Computed values

CH3OH* dissociation to CH3O* + H* on CO/Mo(110) with 12.5 CO species/nm², simulation cell of 1.12 nm² in the surface plane / harmonic transition-state theory on rev-vdW-DF2 (remark: this method missed its lab check on clean surfaces' barriers; any barrier to entering the layer is left out) / log10 of the reaction probability per collision from the gas (300 °C, if the layer doesn't block it) -4.4
reaction AlH3(N(CH3)3)* → AlH2(N(CH3)3)* + H* on Al-terminated θ-CuAl2(001) precovered with 6.2 I per nm², simulation cell of 1.46 nm² in the surface plane / harmonic transition-state theory on RPBE//rev-vdW-DF2 (remark: any barrier to entering the layer is left out; may be too fast, as any rise to the separated fragments isn't counted) / log10 of the reaction probability per collision from the gas (300 °C, if the layer doesn't block it) -14.1
Si3H8* → SiH3SiH2SiH2* + H* on Cl-precovered, Si-terminated tetragonal WSi2(112) (8.0 Cl/nm²), simulation cell of 1.24 nm² in the surface plane / harmonic transition-state theory on optB88-vdW//rev-vdW-DF2 (remark: the same calculation in rev-vdW-DF2 missed its lab check on clean surfaces' barriers; the layer has a lower arrangement that the search missed; the surface itself rearranges; counts from the reactant's rearranged layer; the top may be too high, as its layer is in a higher form than the reactant's; may include a further rebuilding of the surface; any barrier to entering the layer is left out) / log10 of the reaction probability per collision from the gas (300 °C, if the layer doesn't block it) -8.8
CH3OH* dissociation to CH3O* + H* on CH2CHCH2/Ru(0001) with 2.9 CH2CHCH2 species/nm², simulation cell of 1.02 nm² in the surface plane / harmonic transition-state theory on r2SCAN+rVV10//rev-vdW-DF2 (remark: the same calculation in rev-vdW-DF2 missed its lab check on clean surfaces' barriers; any barrier to entering the layer is left out) / log10 of the reaction probability per collision from the gas (300 °C, if the layer doesn't block it) -1.3
dissociation of adsorbed MoO2Br2 into adsorbed MoOBr2 and O on the H-covered, Si-terminated Mo3Si(110) surface (14.8 H nm⁻²), simulation cell of 1.35 nm² in the surface plane / harmonic transition-state theory on optB88-vdW//rev-vdW-DF2 (remark: the same calculation in rev-vdW-DF2 missed its lab check on clean surfaces' barriers; the barrier may be too high, as the path starts above the reactants' lowest state; the layer rearranges into a higher form than its reference, and a lower one may exist; may be too fast, as any rise to the separated fragments isn't counted) / log10 of the reaction probability per collision from the gas (300 °C, if the layer doesn't block it) 0.0
reaction SiHCl3* → SiCl3* + H* on Si-terminated MnP-type RhSi(011) (axes b < a < c) precovered with 3.8 PF3 per nm², simulation cell of 1.58 nm² in the surface plane / harmonic transition-state theory on RPBE//rev-vdW-DF2 (remark: may be too fast, as any rise to the separated fragments isn't counted) / log10 of the reaction probability per collision from the gas (300 °C, if the layer doesn't block it) -17.5
bond cleavage in HCOOH* to yield CHOH* and O* on Ir(111) with an acetylacetonate adlayer of 1.9 ligands nm⁻², 1.61 nm² cell, acac: acetylacetonate / harmonic transition-state theory on r2SCAN+rVV10//rev-vdW-DF2 (remark: the same calculation in rev-vdW-DF2 missed its lab check on clean surfaces' barriers; any barrier to entering the layer is left out) / log10 of the reaction probability per collision from the gas (300 °C, if the layer doesn't block it) -5.2
the reaction RhH(PF3)4* → RhH(PF3)3* + PF3* on Rh(111) precovered with 5.7 CO per nm², 1.57 nm² cell / harmonic transition-state theory on r2SCAN+rVV10//rev-vdW-DF2 (remark: the same calculation in rev-vdW-DF2 missed its lab check on clean surfaces' barriers; any barrier to entering the layer is left out; the slab's lower magnetic state isn't used; may be too fast, as any rise to the separated fragments isn't counted) / log10 of the reaction probability per collision from the gas (300 °C, if the layer doesn't block it) 0.0
reaction Ni(iPr-amd)2* → Ni(CH3CH(CH3)NC(CH2)NCH(CH3)CH3)(iPr-amd)* + H* on Ni/Si-terminated NiSi(111) precovered with 0.6 iPr-amd per nm², 1.54 nm² cell, iPr-amd: N,N'-diisopropylacetamidinate / harmonic transition-state theory on r2SCAN+rVV10//rev-vdW-DF2 (remark: the same calculation in rev-vdW-DF2 missed its lab check on clean surfaces' barriers; may be too fast, as any rise to the separated fragments isn't counted) / log10 of the reaction probability per collision from the gas (300 °C, if the layer doesn't block it) 0.0
SiH3N(CH3)2(ads) → SiH2N(CH3)2(ads) + H(ads) on Si-terminated CoSi2(111), N(CH3)2-precovered at 3.6 nm⁻², simulation cell of 1.12 nm² in the surface plane / harmonic transition-state theory on RPBE//rev-vdW-DF2 (remark: may be too fast, as any rise to the separated fragments isn't counted) / log10 of the reaction probability per collision from the gas (300 °C, if the layer doesn't block it) -18.5
chlorine transfer to the surface (NbCl5* → NbCl4* + Cl*) on Si-terminated NbSi2(10-12) with an initial Si adatom density of 13.7 nm⁻², simulation cell of 1.53 nm² in the surface plane / harmonic transition-state theory on r2SCAN+rVV10//rev-vdW-DF2 (remark: the same calculation in rev-vdW-DF2 missed its lab check on clean surfaces' barriers; the layer has a lower arrangement that the search missed; the surface itself rearranges; may be too fast, as any rise to the separated fragments isn't counted) / log10 of the reaction probability per collision from the gas (300 °C) 0.0